Compound  Symmetry  Theory  Result
Sn₂BaTe₃  P3̄m1  TM  hole mass (harmonic mean over directions) 0.201 m_e
ordered W₀.₅Mo₀.₅Te₂  R3m  r²SCAN+rVV10  volume 26 Å³/atom
ordered Al₀.₅In₀.₂₅Ga₀.₂₅As₀.₂₅Sb₀.₇₅  Amm2  DFT-LDA  elastic Debye temperature 264.3 K
In₄P₃N  P4̄3m  DFT (r2SCAN)  theoretical band gap 0.0 eV